Computed values

La4Co3IrGe4 (space group I-42m, No. 121) by PBEsol+DMFT → max. long-lived d moment (PM state) 0.530 Bohr magnetons, largest unscreened (instantaneous) d-shell local moment 1.496 Bohr magnetons, quasiparticle mass enhancement factor m*/mb 1.753
Ti3Ni (space group P4/mmm, No. 123) by DFT-LDA → near-Fermi-level density of states (DOS, window half-width ≈ 0.2 eV) 1.124 states/eV per atom, ⟨vF⟩ 2.408 10⁵ m/s
HfTiSe2Te2 (space group P3m1) by r2SCAN+D3(BJ) → a-axis lattice constant 3.760 Å, unit cell dimension c 12.88 Å, calculated density 6.730 g/cm³, nearest-neighbor distance averaged over all atoms 2.678 Å
LiCuGa2Se3S (space group P1) by HSE06 hybrid DFT → calculated bandgap 2.32 eV
AgZnInS3 (space group Cm, No. 8) by HSE06 hybrid DFT (remark: without LO-TO splitting) → highest-frequency Γ mode without LO–TO splitting 351 cm⁻¹
Ge3Sn6C (space group R3m, No. 160) by BEEF-vdW (remark: doubtful: it includes the strain energy of another functional's geometry) → ΔEf 0.36 eV/atom
Hf2OS (space group P6_3/mmc, No. 194), keeping the Hf2CS lattice by HISS → calculated bandgap 0.00 eV
Ag2MnSnS4 (space group I-42m, No. 121) by r2SCAN+rVV10 → volume 19.9 Å^3/atom